According to ωB97M-V/SMD//B3LYP-D4, the reaction Ge(OH)₂F-GeH₃ + HF₂⁻ (Ge-Ge cleavage, aqueous, Ge cluster model) (3 further explicit waters, etchant at 1 mol/L, associative path) (remark: this method missed its lab check; the vibrations don't confirm a saddle) has an electronic energy of TS1 (Ge–F bond formation) relative to the isolated reactants of -37.3 kJ mol⁻¹. At the ωB97M-V/SMD//B3LYP-D4 level, hydrolysis of the Si–O bond in the SiO₂ cluster model SiF₃-OSi(OH)₃ by H2O in aqueous solution (4 further explicit waters, in pure water, associative path) (remark: this method missed its lab check; the vibrations don't confirm a saddle) shows an electronic energy of TS1 (Si–O bond formation) relative to the isolated reactants of -51.8 kJ mol⁻¹.